{"formula": "Rb2TlAuH6", "sg": "Fm-3m, cubic", "xc": "WC", "lowest zone-center optical phonon frequency (negative if imaginary) [cm^-1]": 76.25}
{"formula": "Ga4AlSb5", "sg": "Cm", "case": "+0.8% biaxial strain in the (11-20) plane", "xc": "r2SCAN", "volume per atom [A^3/atom]": 29.3}
{"formula": "RhSn2", "sg": "Pnma, orthorhombic", "xc": "PBEsol", "density of states within about 0.4 eV of the Fermi energy [states/eV per atom]": 0.470}
{"formula": "Co5Ni2Si2Ge2", "sg": "P3m1", "xc": "PBEsol", "density of states within about 0.4 eV of the Fermi energy [states/eV per atom]": 0.927, "spin polarization ratio near the Fermi energy [%]": -3.07, "largest atomic spin magnetic moment [Bohr magnetons]": 0.094}
{"formula": "Ba2ScSe4", "sg": "I4/mmm, tetragonal", "xc": "SevenNet-l3i5 (machine-learned potential)", "remark": "without LO-TO splitting", "top zone-centre optical mode [cm^-1]": 263}
{"formula": "Li4SrAs2", "sg": "R-3m, rhombohedral", "xc": "DD-r²SCANH", "theoretical bandgap energy [eV]": 1.79}
{"formula": "LaInAl2O6", "sg": "R32, rhombohedral", "xc": "r2SCAN", "remark": "doubtful", "mh* (harmonic average over directions) [m_e]": 1.749}
{"formula": "Cu4In3Sn3", "sg": "P3m1", "xc": "PET-OMat-S (machine-learned potential)", "c44 [GPa]": 26.62, "Poisson's ratio νH in the Hill approximation": 0.355, "longitudinal wave speed cL in a polycrystal [km s⁻¹]": 3.506, "transverse wave speed cT in a polycrystalline solid [km s⁻¹]": 1.661, "Debye temperature derived from elastic moduli [K]": 201.9}
{"formula": "RbCl2", "sg": "I4/mmm, tetragonal", "case": "-1.5% (110) biaxial strain", "xc": "r2SCAN", "theoretical bandgap energy [eV]": 2.68}
{"formula": "Zr2Co2Ag", "sg": "P4/mbm", "xc": "r2SCAN", "compression modulus [GPa]": 146}
{"formula": "Sc3GaAl2N6", "sg": "Cm, monoclinic", "case": "+1.6% [001] uniaxial strain, lateral dimensions fixed", "xc": "r2SCAN", "electron band mass [m_e]": 0.81}
{"formula": "Sc6CuTeSe", "sg": "P-62m, hexagonal", "xc": "PET-OMat-S (machine-learned potential)", "heat of formation [eV atom⁻¹]": -0.67}
{"formula": "Hf2Ni2AlAs", "sg": "I-42d", "case": "-1% uniaxial strain along [001]", "xc": "r2SCAN", "remark": "doubtful", "electron band mass [m_e]": 0.66}
{"formula": "Sr2CoGe", "sg": "R3m, rhombohedral", "case": "[0001] axis strained uniaxially by +2%", "xc": "PBEsol", "remark": "doubtful", "mean magnitude of the group velocity on the Fermi surface [10⁵ m/s]": 2.635}
{"formula": "CrSi", "sg": "P212121", "xc": "r2SCAN", "density ρ [g/cc]": 5.616, "avg. NN distance rNN [Å]": 2.284, "unit-cell parameter a [Å]": 4.558, "unit-cell edge length b [Å]": 4.558, "c lattice constant [Å]": 4.559, "average nearest-neighbor distance at the 13-coordinate Si site [Å]": 2.616, "experiment": "CrSi (cubic, P213): density = 5.42 g/cm³"}
{"formula": "CoNi4Ru2Si4", "sg": "P3m1, trigonal", "xc": "PBEsol", "density of states within about 0.4 eV of the Fermi energy [states/eV per atom]": 0.747}
{"formula": "NaSnAs", "sg": "P63mc, hexagonal", "xc": "TASK", "electron band mass [m_e]": 0.30}
{"formula": "Pt3Ag5", "sg": "Cmmm", "xc": "LDA", "density of states within about 0.2 eV of the Fermi energy [states/eV per atom]": 0.479}
{"formula": "TaRuFeAl", "sg": "F-43m, cubic", "xc": "optB88-vdW", "remark": "without LO-TO splitting", "top zone-centre optical mode [cm^-1]": 305}
{"formula": "Mn4Co8ZnIn3", "sg": "Pm-3m", "case": "-1% biaxial strain in the (110) plane", "xc": "PBEsol", "magnetization M [μB/atom]": 1.01}
{"formula": "TaNbCo5Ni", "sg": "P4/mmm, tetragonal", "xc": "PBEsol", "theoretical bandgap energy [eV]": 0.00}
{"formula": "Ba2IrO4", "sg": "I4/mmm", "case": "+1.6% biaxial strain in the (100) plane", "xc": "PBEsol", "density of states within about 0.2 eV of the Fermi energy [states/eV per atom]": 0.510, "E(ε) − E(0) [meV atom⁻¹]": 4.550, "average in-plane stress (tensile positive) [GPa]": 2.948}
{"formula": "NaBaLaBr6", "sg": "P3", "case": "-1% biaxial strain in the (0001) plane", "xc": "HSE06+BSE", "remark": "doubtful", "Eb (lowest direct exciton) [eV]": 0.959, "spectral position of the lowest-energy bright exciton [eV]": 4.432, "RI at 589 nm (incl. excitons)": 2.052}
{"formula": "Sc2In2Al3N7", "sg": "Cm, monoclinic", "case": "[010] axis strained uniaxially by -1.6%", "xc": "HSE06", "theoretical direct band gap [eV]": 3.481}